{"formula": "GeSiO4", "sg": "Cmmm", "xc": "BLYP", "mean atomic volume [Å³ per atom]": 9.3}